We ran DFT-r2SCAN on Al₃Ni₂Pt (No. 123) and found that its phonon-limited basal-plane resistivity at 300 K is 9.876 μΩ-cm, its c-axis ρ_e-ph at 300 K is 12.50 μΩ-cm, its total EPC strength λ is 0.515 and its electronic mean free path at T = 300 K is 12.78 nm. When AlB₂N₂P (No. 119) (-3% [110] uniaxial strain) is calculated with DFT-r2SCAN, the calculated E_g (direct) is 1.484 eV. When AlRhTa (No. 74) (at the lattice parameters of TaCuAl) is calculated with DFT-HSE06, the calculated energy band gap is 0.00 eV. When Lu2YAlO6 (R-3) (on the lattice of La2YAlO6) is calculated with LC-ωPBE, the calculated E_g (direct) is 10.71 eV. When CaLaNi (Cmcm) is calculated with optB86b-vdW, the N(E) within ~0.2 eV of E_F is 0.906 states/eV per atom. When AlGa₄P₄Sb (No. 160) is calculated with PET-MAD-S 1.6 (machine-learned potential), the ΔH_f is -0.45 eV per atom. We ran DFT-r2SCAN on InAl4P3As2 (R3m) (at 3 GPa) and found that its min. optical phonon freq. at Γ (imag. as negative) is 48.41 cm-1, its average electronic part of the relative permittivity is 7.988, its long-wavelength index of refraction (isotropic average) is 2.826 and its birefringence (n_e − n_o) is 0.023. When AlAuNb (No. 187) is calculated with DFT-r2SCAN, the mass density is 10.40 g cm⁻³, the average nearest-neighbor distance is 2.672 Å, the lattice parameter a is 4.386 Å, the unit-cell parameter c is 3.037 Å and the mean distance between the niobium site and the 14 closest atoms is 2.965 Å.